Computed values

Crystal & Symmetry & Case & Functional & Remark & Result \\
\hline
copper–rhenium neutral-atom pair in isolation & - & lowest state found, E(AB) − E(A) − E(B) & scalar-relativistic MP2 & not checked against measurements; lacks spin-orbit coupling, which matters here; less sure, as one determinant describes the pair poorly & interaction energy (1 Å apart) 152.1 eV; interaction energy (1.1 Å apart) 93.48 eV; interaction energy (1.2 Å apart) 57.85 eV; interaction energy (1.5 Å apart) 14.73 eV \\
oxygen vacancy (V_O) in a-Ga$_2$O$_3$ & - & - & HSE06 (relaxed in HSE06) & a learned potential made the glass; not checked against measurements; the RPA puts such levels lower in energy & standard deviation over sites of the transition level (+2/0) 0.39 eV; standard deviation over sites of the transition level (+2/0, after any downhill hop at each charge) 0.30 eV; standard deviation over sites of the transition level (+2/0, with both charges kept at one site) 0.35 eV \\
PF$_3$ adsorption complex on clean Cu(111) & - & undissociated, 1.14 molecules/nm² & rev-vdW-DF2 & - & shortest bond from adsorbate P to surface Cu 2.19 Å \\
Mo & Im-3m & slip by 1/2[1-11] on (110), under 2% tensile biaxial strain in the plane & LDA on r²SCAN geometries & not checked against measurements & unstable stacking fault energy (relaxed only along the normal) 1518 mJ/m² \\
amorphous HfO2 with 6.7 OH per nm² & - & surface O atom (bonded to 2 Hf, and to Al of the adsorbate; 1.0 Å below the adsorbate-free surface's top heavy atom) beside the adsorbed product of the step O-H* + AlEt3 → O-AlEt2* + C2H6, coverage 0.84 per nm² & HSE06 ΔSCF on r²SCAN+rVV10 geometries & its lab check passed, but had no case like this; one small patch, and a learned potential made the glass; the product may have lower forms & core-level O 1s binding energy (from the vacuum level of the adsorbate-free surface, calibrated to one measured line) 534.76 eV; core-level O 1s binding-energy shift (relative to the substrate's own line) 0.41 eV \\
diamond-cubic Ge & - & $\mathrm{In_{Ge}}$ center, charge state -1, free-carrier scattering neglected, defect concentration 1 × 10²⁰ cm⁻³ & r²SCAN + T-matrix and Boltzmann transport & this method missed its lab check on dopants that give free carriers & mean phonon-defect scattering rate from the mass change alone (0.5 THz) 0.0038 ns⁻¹; mean phonon-defect scattering rate from the mass change alone (1 THz) 0.075 ns⁻¹; mean phonon-defect scattering rate from the mass change alone (1.5 THz) 0.64 ns⁻¹; mean phonon-defect scattering rate from the mass change alone (2 THz) 6.6 ns⁻¹; mean phonon-defect scattering rate from the mass change alone (3 THz) 7.1 ns⁻¹; mean phonon-defect scattering rate from the mass change alone (4 THz) 2.5 ns⁻¹ \\
conversion of Al(OH)$_2$(OAl(OH)$_2$(H$_2$O))(H$_2$O) into AlBr(OH)$_2$(H$_2$O) and Al(OH)$_3$(H$_2$O) by reaction with HBr in water & - & purely implicit solvation in pure water, undissociated molecules at 1 M & ωB97M-V/SMD//B3LYP-D4 & checked against only a few measurements & Gibbs energy of reaction at 25 °C -1.1 kJ/mol; electronic energy of reaction 7.4 kJ/mol \\
the aqueous cleavage of the In-Sb bond of InCl2(H2O)-SbH2 (a cluster model of InSb) by OH⁻ & - & 3 further explicit waters, etchant at 1 mol/L, an alternative to the lowest path found, hydrolysis & ωB97M-V/SMD//B3LYP-D4 & this method missed its lab check; the metal has fewer neighbors than in many solids, so may react far more easily than its film; the metal may hold too few waters; ωB97M-V's barriers on metals are below measured ones & Gibbs energy barrier at 25 °C (largest rise from the reactants or any minimum reached first) 147.8 kJ/mol \\
Al solute at the Σ7(321)[$\bar{1}$11] STGB of fcc Rh & - & one segregated atom for every 0.81 nm² of boundary & RPBE & only its sign in r2SCAN was checked against measurements & Rice-Wang change in the work of separation per solute atom (negative if embrittling) (solute at its most stable site on either fracture surface) -0.13 eV \\
melt-quenched amorphous InGaZnO$_4$ (quench rate 3 K/ps) & - & Zn atom (bonded to 4 O; 3.80 Å from the defect) at an O vacancy (charge +2; the missing O was bonded to 2 In, 1 Ga and 1 Zn; nearest metals In at 2.4 Å, In at 2.5 Å, Zn at 2.5 Å, Ga at 2.9 Å and Ga at 3.4 Å) & LAK on r²SCAN geometries & such values missed their lab check; a learned potential made the glass & quadrupole coupling C_Q of ⁶⁷Zn 19.7 MHz \\
amorphous multicomponent oxide with In, Ga and Zn cations in a mole ratio of 4:2:3 & - & O atom (bonded to 1 In and 2 Ga; 1.82 Å from the defect) at interstitial H (charge -1; as a hydroxyl; nearest metals Zn at 2.3 Å, Ga at 2.5 Å, Zn at 2.6 Å, In at 2.8 Å and Zn at 2.9 Å) & LAK on r²SCAN geometries & such values missed their lab check; a learned potential made the glass; it may ionize in a larger cell; metals trap two of the electrons, and in HSE06 such forms are almost never as stable as charge +1; includes a lasting rearrangement of the glass & quadrupole coupling C_Q of ¹⁷O 4.52 MHz \\
the gas-phase dissociative ionization e⁻ + LaO(OH) → La(OH) + O⁺ + 2 e⁻ & - & - & B2GP-PLYP-D3(BJ)//ωB97X-D3(BJ) & not checked against measurements & thermochemical threshold energy at 0 K 20.76 eV \\